Relaxed structures from a DFT study of the N vacancy at the perfect screw dislocation in BN (F-43m)

They can include metastable forms and reference structures, such as a clean host or a free molecule. Learned potentials proposed many of the starting structures, and made any amorphous part.

The defect in the perfect supercell (B288N287, charge +2, net moment 1 μB), relaxed in r2SCAN:
575
Lattice="13.2641 -12.5055 0 13.2641 12.5055 0 0 0 10.2107" pbc="T T T"
N 13.27 -10.94 0
B 14.748 -10.419 0.001
N 10.319 -8.863 0
N 14.744 -8.857 0
B 11.795 -8.336 0.001
B 16.216 -8.339 0.001
N 7.37 -6.779 0
N 11.794 -6.776 0
N 16.218 -6.772 0
B 8.844 -6.255 0
B 13.268 -6.253 0
B 17.686 -6.256 0.003
N 8.845 -4.694 0
N 13.269 -4.69 0
N 17.696 -4.684 -0.001
B 5.897 -4.171 0
B 10.318 -4.172 0
B 14.739 -4.168 0
B 19.159 -4.175 0.013
N 5.897 -2.609 0
N 10.319 -2.609 0
N 14.741 -2.604 -0.001
B 2.956 -2.084 0.001
B 7.372 -2.09 0
B 11.79 -2.087 0
B 16.205 -2.078 0
N 2.952 -0.522 0
N 7.371 -0.526 0
N 11.79 -0.523 0
N 16.209 -0.518 0
N 25.062 -0.517 0
B 0.019 0.008 0.002
B 4.428 -0.004 0
B 8.844 -0.007 0
B 13.259 0 0
B 17.671 0.01 0.002
B 22.114 0.004 0.013
N 4.425 1.561 0
N 8.843 1.558 0
N 13.261 1.564 0
N 17.681 1.564 0
N 22.106 1.553 -0.001
B 5.898 2.075 0.001
B 10.316 2.076 0.001
B 14.731 2.087 0
B 19.151 2.089 0
B 23.585 2.087 0.003
N 5.897 3.643 0
N 10.314 3.644 0.001
N 14.734 3.649 0
N 19.158 3.644 -0.001
B 7.368 4.149 0.002
B 11.789 4.164 0
B 16.207 4.171 0
B 20.632 4.168 0
N 7.369 5.725 0
N 11.786 5.733 0
N 16.209 5.732 0
B 8.843 6.21 0.004
B 13.265 6.252 0
B 17.685 6.253 0
N 13.261 7.819 0
N 17.685 7.814 0
B 14.743 8.338 0
N 14.741 9.902 0.001
B 11.831 10.436 0.004
B 20.519 -2.003 0.189
B 12.535 -10.417 1.278
N 12.531 -8.859 1.276
N 16.953 -8.859 1.276
B 9.582 -8.336 1.277
B 14.006 -8.336 1.277
N 9.582 -6.778 1.276
N 14.006 -6.774 1.276
N 18.425 -6.774 1.276
B 6.632 -6.254 1.276
B 11.056 -6.254 1.276
B 15.477 -6.253 1.277
N 6.633 -4.694 1.276
N 11.057 -4.693 1.276
N 15.48 -4.688 1.276
N 19.894 -4.688 1.277
B 8.108 -4.172 1.276
B 12.528 -4.17 1.276
B 16.946 -4.169 1.278
B 21.354 -4.174 1.28
N 3.686 -2.607 1.277
N 8.108 -2.61 1.276
N 12.529 -2.606 1.276
N 16.949 -2.602 1.276
N 21.364 -2.6 1.261
B 5.163 -2.088 1.277
B 9.581 -2.089 1.276
B 13.997 -2.083 1.276
B 18.394 -2.069 1.303
B 22.845 -2.066 1.28
N 0.742 -0.519 1.277
N 5.161 -0.524 1.277
N 9.581 -0.525 1.276
N 13.999 -0.52 1.276
N 18.416 -0.516 1.28
N 22.843 -0.518 1.277
B 2.22 0.001 1.277
B 6.635 -0.007 1.277
B 11.052 -0.004 1.277
B 15.465 0.005 1.277
B 19.873 0.023 1.303
B 24.327 0.01 1.282
N 2.216 1.563 1.277
N 6.634 1.559 1.277
N 11.052 1.561 1.277
N 15.47 1.566 1.276
N 19.893 1.563 1.276
N 24.32 1.563 1.276
B 3.69 2.081 1.277
B 8.107 2.074 1.277
B 12.523 2.083 1.277
B 16.94 2.091 1.277
B 21.37 2.088 1.278
N 8.106 3.643 1.277
N 12.523 3.649 1.276
N 16.945 3.649 1.276
N 21.37 3.643 1.276
B 5.159 4.161 1.278
B 9.578 4.156 1.278
B 13.997 4.17 1.277
B 18.418 4.171 1.276
N 9.575 5.733 1.275
N 13.996 5.734 1.276
N 18.421 5.73 1.276
B 6.627 6.242 1.282
B 11.053 6.251 1.275
B 15.474 6.254 1.276
N 11.044 7.823 1.27
N 15.473 7.817 1.276
B 12.53 8.338 1.275
B 16.951 8.336 1.277
N 12.525 9.904 1.275
B 14.013 10.425 1.278
N 23.572 -2.599 2.547
N 8.834 7.823 2.547
N 13.268 -10.941 2.553
B 14.745 -10.42 2.553
N 10.319 -8.86 2.553
N 14.742 -8.858 2.553
B 11.795 -8.335 2.553
B 16.215 -8.339 2.553
N 7.37 -6.777 2.552
N 11.794 -6.776 2.553
N 16.215 -6.773 2.553
B 8.845 -6.254 2.553
B 13.267 -6.253 2.553
B 17.683 -6.257 2.554
N 8.845 -4.694 2.553
N 13.268 -4.69 2.552
N 17.686 -4.687 2.553
B 5.897 -4.171 2.553
B 10.318 -4.171 2.553
B 14.737 -4.168 2.553
B 19.149 -4.171 2.558
N 5.897 -2.609 2.553
N 10.319 -2.609 2.553
N 14.738 -2.604 2.552
N 19.153 -2.6 2.556
B 2.953 -2.084 2.553
B 7.372 -2.089 2.553
B 11.789 -2.086 2.553
B 16.2 -2.079 2.556
B 20.612 -2.068 2.579
N 2.951 -0.522 2.553
N 7.371 -0.525 2.553
N 11.79 -0.522 2.553
N 16.206 -0.517 2.553
N 20.626 -0.516 2.556
N 25.055 -0.518 2.552
B 0.008 0.005 2.554
B 4.427 -0.003 2.553
B 8.844 -0.006 2.553
B 13.259 0.001 2.553
B 17.669 0.012 2.558
B 22.107 0.012 2.558
N 4.425 1.561 2.553
N 8.843 1.56 2.553
N 13.261 1.565 2.553
N 17.68 1.567 2.553
N 22.106 1.563 2.553
B 5.898 2.078 2.553
B 10.315 2.079 2.553
B 14.731 2.088 2.553
B 19.15 2.094 2.556
B 23.585 2.09 2.554
N 5.897 3.645 2.553
N 10.313 3.648 2.553
N 19.157 3.647 2.552
N 14.733 3.65 2.553
B 7.368 4.16 2.554
B 11.787 4.168 2.553
B 16.207 4.172 2.553
B 20.632 4.17 2.553
N 7.367 5.732 2.553
N 11.784 5.737 2.552
N 16.208 5.733 2.553
B 8.837 6.249 2.554
B 13.262 6.254 2.553
B 17.684 6.253 2.553
N 13.258 7.82 2.552
N 17.685 7.814 2.553
B 10.312 8.341 2.551
B 14.739 8.338 2.553
N 14.737 9.902 2.553
B 11.793 10.429 2.554
B 12.534 -10.418 3.829
N 12.531 -8.858 3.829
N 16.952 -8.859 3.829
B 9.582 -8.335 3.829
B 14.005 -8.337 3.829
N 9.582 -6.777 3.829
N 14.005 -6.774 3.829
N 18.423 -6.774 3.829
B 6.632 -6.254 3.829
B 11.056 -6.253 3.829
B 15.475 -6.254 3.829
N 6.633 -4.693 3.829
N 11.057 -4.692 3.829
N 15.477 -4.689 3.829
N 19.892 -4.687 3.829
B 8.108 -4.172 3.829
B 12.528 -4.17 3.829
B 16.942 -4.168 3.829
B 21.361 -4.17 3.829
N 3.685 -2.606 3.829
N 8.108 -2.61 3.829
N 12.528 -2.607 3.829
N 16.944 -2.602 3.829
N 21.363 -2.599 3.829
B 5.162 -2.088 3.829
B 9.581 -2.089 3.829
B 13.996 -2.083 3.829
B 18.404 -2.076 3.829
B 22.843 -2.074 3.829
N 0.739 -0.52 3.829
N 5.161 -0.524 3.829
N 9.581 -0.525 3.829
N 13.998 -0.52 3.829
N 18.415 -0.515 3.829
N 22.841 -0.517 3.829
B 2.217 0.001 3.829
B 6.635 -0.006 3.829
B 11.052 -0.003 3.829
B 15.464 0.006 3.829
B 19.882 0.016 3.829
B 24.323 0.008 3.829
N 2.215 1.563 3.829
N 6.634 1.56 3.829
N 11.052 1.562 3.829
N 15.47 1.566 3.829
N 19.891 1.567 3.829
N 24.319 1.564 3.829
B 3.689 2.081 3.829
B 8.106 2.077 3.829
B 12.523 2.084 3.829
B 16.939 2.092 3.829
B 21.368 2.092 3.829
N 8.105 3.646 3.829
N 16.944 3.65 3.829
N 21.37 3.646 3.829
N 12.522 3.65 3.829
B 5.159 4.163 3.829
B 9.577 4.164 3.829
B 13.996 4.171 3.829
B 18.418 4.173 3.829
N 9.574 5.737 3.829
N 13.995 5.735 3.829
N 18.421 5.731 3.829
B 6.627 6.247 3.829
B 11.049 6.254 3.829
B 15.473 6.255 3.829
N 11.044 7.823 3.829
N 15.471 7.817 3.829
B 12.525 8.34 3.829
B 16.95 8.336 3.829
N 12.522 9.905 3.829
B 14.005 10.425 3.829
N 13.268 -10.941 5.105
B 14.745 -10.42 5.105
N 10.319 -8.86 5.105
N 14.742 -8.858 5.105
B 11.795 -8.335 5.105
B 16.215 -8.339 5.105
N 7.37 -6.777 5.106
N 11.794 -6.776 5.105
N 16.215 -6.773 5.105
B 8.845 -6.254 5.105
B 13.267 -6.253 5.105
B 17.683 -6.257 5.104
N 8.845 -4.694 5.105
N 13.268 -4.69 5.106
N 17.686 -4.687 5.105
B 5.897 -4.171 5.105
B 10.318 -4.171 5.105
B 14.737 -4.168 5.105
B 19.149 -4.171 5.1
N 5.897 -2.609 5.105
N 10.319 -2.609 5.105
N 14.738 -2.604 5.106
N 19.153 -2.6 5.102
N 23.572 -2.599 5.111
B 2.953 -2.084 5.105
B 7.372 -2.089 5.105
B 11.789 -2.086 5.106
B 16.2 -2.079 5.102
B 20.612 -2.068 5.079
N 2.951 -0.522 5.105
N 7.371 -0.525 5.105
N 11.79 -0.522 5.105
N 16.206 -0.517 5.105
N 20.626 -0.516 5.102
N 25.055 -0.518 5.106
B 0.008 0.005 5.104
B 4.427 -0.003 5.105
B 8.844 -0.006 5.105
B 13.259 0.001 5.105
B 17.669 0.012 5.1
B 22.107 0.012 5.1
N 4.425 1.561 5.105
N 8.843 1.56 5.105
N 13.261 1.565 5.105
N 17.68 1.567 5.105
N 22.106 1.563 5.105
B 5.898 2.078 5.105
B 10.315 2.079 5.105
B 14.731 2.088 5.105
B 19.15 2.094 5.102
B 23.585 2.09 5.104
N 5.897 3.645 5.105
N 10.313 3.648 5.105
N 19.157 3.647 5.106
N 14.733 3.65 5.105
B 7.368 4.16 5.104
B 11.787 4.168 5.105
B 16.207 4.172 5.105
B 20.632 4.17 5.105
N 7.367 5.732 5.106
N 11.784 5.737 5.106
N 16.208 5.733 5.105
B 8.837 6.249 5.104
B 13.262 6.254 5.105
B 17.684 6.253 5.105
N 8.834 7.823 5.111
N 13.258 7.82 5.106
N 17.685 7.814 5.105
B 10.312 8.341 5.107
B 14.739 8.338 5.105
N 14.737 9.902 5.105
B 11.793 10.429 5.104
B 12.535 -10.417 6.38
N 12.531 -8.859 6.382
N 16.953 -8.859 6.382
B 9.582 -8.336 6.381
B 14.006 -8.336 6.381
N 9.582 -6.778 6.382
N 14.006 -6.774 6.382
N 18.425 -6.774 6.382
B 6.632 -6.254 6.382
B 11.056 -6.254 6.382
B 15.477 -6.253 6.381
N 6.633 -4.694 6.382
N 11.057 -4.693 6.382
N 15.48 -4.688 6.382
N 19.894 -4.688 6.381
B 8.108 -4.172 6.382
B 12.528 -4.17 6.382
B 16.946 -4.169 6.38
B 21.354 -4.174 6.378
N 3.686 -2.607 6.381
N 8.108 -2.61 6.382
N 12.529 -2.606 6.382
N 16.949 -2.602 6.382
N 21.364 -2.6 6.397
B 5.163 -2.088 6.381
B 9.581 -2.089 6.382
B 13.997 -2.083 6.382
B 18.394 -2.069 6.355
B 22.845 -2.066 6.378
N 0.742 -0.519 6.381
N 5.161 -0.524 6.381
N 9.581 -0.525 6.382
N 13.999 -0.52 6.382
N 18.416 -0.516 6.378
N 22.843 -0.518 6.381
B 2.22 0.001 6.381
B 6.635 -0.007 6.381
B 11.052 -0.004 6.381
B 15.465 0.005 6.381
B 19.873 0.023 6.355
B 24.327 0.01 6.377
N 2.216 1.563 6.381
N 6.634 1.559 6.381
N 11.052 1.561 6.381
N 15.47 1.566 6.382
N 19.893 1.563 6.382
N 24.32 1.563 6.382
B 3.69 2.081 6.381
B 8.107 2.074 6.381
B 12.523 2.083 6.381
B 16.94 2.091 6.381
B 21.37 2.088 6.38
N 8.106 3.643 6.381
N 12.523 3.649 6.382
N 16.945 3.649 6.382
N 21.37 3.643 6.383
B 5.159 4.161 6.38
B 9.578 4.156 6.38
B 13.997 4.17 6.381
B 18.418 4.171 6.382
N 9.575 5.733 6.383
N 13.996 5.734 6.382
N 18.421 5.73 6.382
B 6.627 6.242 6.376
B 11.053 6.251 6.383
B 15.474 6.254 6.382
N 11.044 7.823 6.388
N 15.473 7.817 6.382
B 12.53 8.338 6.383
B 16.951 8.336 6.381
N 12.525 9.904 6.383
B 14.013 10.425 6.38
B 20.519 -2.003 7.469
B 19.159 -4.175 7.645
B 22.114 0.004 7.645
N 13.27 -10.94 7.658
B 14.748 -10.419 7.657
N 10.319 -8.863 7.658
N 14.744 -8.857 7.658
B 11.795 -8.336 7.658
B 16.216 -8.339 7.657
N 7.37 -6.779 7.658
N 11.794 -6.776 7.658
N 16.218 -6.772 7.658
B 8.844 -6.255 7.658
B 13.268 -6.253 7.658
B 17.686 -6.256 7.655
N 8.845 -4.694 7.658
N 13.269 -4.69 7.658
N 17.696 -4.684 7.659
B 5.897 -4.171 7.658
B 10.318 -4.172 7.658
B 14.739 -4.168 7.658
N 5.897 -2.609 7.658
N 10.319 -2.609 7.658
N 14.741 -2.604 7.659
N 19.173 -2.601 7.665
N 23.565 -2.6 7.668
B 2.956 -2.084 7.657
B 7.372 -2.09 7.658
B 11.79 -2.087 7.658
B 16.205 -2.078 7.658
N 2.952 -0.522 7.658
N 7.371 -0.526 7.658
N 11.79 -0.523 7.658
N 16.209 -0.518 7.658
N 20.634 -0.534 7.665
N 25.062 -0.517 7.658
B 0.019 0.008 7.656
B 4.428 -0.004 7.658
B 8.844 -0.007 7.658
B 13.259 0 7.658
B 17.671 0.01 7.657
N 4.425 1.561 7.658
N 8.843 1.558 7.658
N 13.261 1.564 7.658
N 17.681 1.564 7.658
N 22.106 1.553 7.659
B 5.898 2.075 7.657
B 10.316 2.076 7.657
B 14.731 2.087 7.658
B 19.151 2.089 7.659
B 23.585 2.087 7.655
N 5.897 3.643 7.658
N 10.314 3.644 7.658
N 14.734 3.649 7.658
N 19.158 3.644 7.659
B 7.368 4.149 7.656
B 11.789 4.164 7.658
B 16.207 4.171 7.658
B 20.632 4.168 7.658
N 7.369 5.725 7.658
N 11.786 5.733 7.659
N 16.209 5.732 7.658
B 8.843 6.21 7.654
B 13.265 6.252 7.658
B 17.685 6.253 7.658
N 8.834 7.831 7.668
N 13.261 7.819 7.659
N 17.685 7.814 7.658
B 10.325 8.332 7.667
B 14.743 8.338 7.658
N 14.741 9.902 7.658
B 11.831 10.436 7.654
B 12.541 -10.415 8.934
N 12.532 -8.859 8.934
N 16.953 -8.859 8.934
B 9.582 -8.338 8.934
B 14.008 -8.335 8.934
N 9.582 -6.779 8.934
N 14.007 -6.773 8.934
N 18.426 -6.774 8.934
B 6.632 -6.255 8.934
B 11.056 -6.254 8.934
B 15.479 -6.252 8.934
N 6.633 -4.694 8.934
N 11.057 -4.693 8.934
N 15.483 -4.687 8.934
N 19.908 -4.676 8.934
B 21.367 -4.406 8.934
B 8.108 -4.173 8.934
B 12.529 -4.17 8.934
B 16.95 -4.166 8.934
N 3.687 -2.607 8.934
N 8.108 -2.61 8.934
N 12.53 -2.607 8.934
N 16.958 -2.6 8.934
B 5.163 -2.088 8.934
B 9.581 -2.089 8.934
B 13.998 -2.083 8.934
B 18.413 -2.067 8.934
B 23.068 -2.001 8.934
N 0.744 -0.518 8.934
N 5.161 -0.524 8.934
N 9.581 -0.525 8.934
N 14 -0.52 8.934
N 18.419 -0.518 8.934
N 22.836 -0.535 8.934
B 2.223 0.002 8.934
B 6.635 -0.007 8.934
B 11.052 -0.004 8.934
B 15.466 0.005 8.934
B 19.877 0.004 8.934
B 24.358 0.022 8.934
N 2.217 1.564 8.934
N 6.634 1.558 8.934
N 11.052 1.561 8.934
N 15.471 1.565 8.934
N 19.895 1.554 8.934
N 24.321 1.562 8.934
B 3.691 2.081 8.934
B 8.107 2.072 8.934
B 12.524 2.082 8.934
B 16.94 2.09 8.934
B 21.369 2.084 8.934
N 8.106 3.641 8.934
N 12.524 3.648 8.934
N 16.945 3.648 8.934
N 21.37 3.64 8.934
B 9.581 4.15 8.934
B 5.159 4.156 8.934
B 13.998 4.169 8.934
B 18.419 4.17 8.934
N 9.577 5.726 8.934
N 13.997 5.734 8.934
N 18.421 5.729 8.934
B 6.627 6.21 8.934
B 11.058 6.244 8.934
B 15.475 6.253 8.934
N 11.051 7.818 8.934
N 15.473 7.817 8.934
B 12.538 8.335 8.934
B 16.952 8.336 8.934
N 12.533 9.905 8.934
B 14.02 10.426 8.934
N 19.173 -2.601 10.204
N 23.565 -2.6 10.2
N 20.634 -0.534 10.204
N 8.834 7.831 10.2
B 10.325 8.332 10.202
